## NaAuIn2 (space group Cmcm)
r2SCAN results
absorption cross section per unit volume of a small sphere in water from 400 to 700 nm: 16 μm²/μm³
absorption cross section per unit volume of a small sphere in water from 700 to 1350 nm: 4.6 μm²/μm³

## cubic RuIr$_3$ (space group Pm$\bar{3}$m)
r2SCAN results
absorption cross section per unit volume of a small sphere in water from 400 to 700 nm: 6.7 μm²/μm³
absorption cross section per unit volume of a small sphere in water from 700 to 1350 nm: 2.0 μm²/μm³

## orthorhombic Pt$_6$Cu$_5$Si (space group Immm)
r2SCAN results
absorption cross section per unit volume of a small sphere in water from 400 to 700 nm: 16 μm²/μm³
absorption cross section per unit volume of a small sphere in water from 700 to 1350 nm: 5.2 μm²/μm³

## rhombohedral LaPdAl$_4$Ge$_2$ (space group R$\bar{3}$m)
r2SCAN results
absorption cross section per unit volume of a small sphere in water from 400 to 700 nm: 13 μm²/μm³
absorption cross section per unit volume of a small sphere in water from 700 to 1350 nm: 5.1 μm²/μm³

## tetragonal MgCuGe (space group P4/nmm)
r2SCAN results
absorption cross section per unit volume of a small sphere in water from 400 to 700 nm: 17 μm²/μm³
absorption cross section per unit volume of a small sphere in water from 700 to 1350 nm: 6.2 μm²/μm³

## rhombohedral YbCuAl$_2$ (space group R$\bar{3}$m)
r2SCAN results
absorption cross section per unit volume of a small sphere in water from 400 to 700 nm: 18 μm²/μm³
absorption cross section per unit volume of a small sphere in water from 700 to 1350 nm: 4.3 μm²/μm³

## tetragonal ScCo$_2$RhB (space group P4/mmm)
r2SCAN results
absorption cross section per unit volume of a small sphere in water from 400 to 700 nm: 12 μm²/μm³
absorption cross section per unit volume of a small sphere in water from 700 to 1350 nm: 3.3 μm²/μm³

## CaPdAs2 (space group Cmcm)
r2SCAN results
absorption cross section per unit volume of a small sphere in water from 400 to 700 nm: 12 μm²/μm³
absorption cross section per unit volume of a small sphere in water from 700 to 1350 nm: 4.9 μm²/μm³